Ca3SiN (Pm-3m) / DFT-r2SCAN / electronic mean free path ℓ at room temperature: 3.960 nm
bcc vanadium metal / DFT-PBEsol / electronic mean free path ℓ at room temperature: 1.525 nm
cubic yttrium hexaboride (YB6) (Pm-3m), under 5 GPa / DFT-PBEsol (remark: doubtful) / electronic mean free path ℓ at room temperature: 3.369 nm
Ta (Im-3m) / DFT-PBEsol / electronic mean free path ℓ at room temperature: 3.700 nm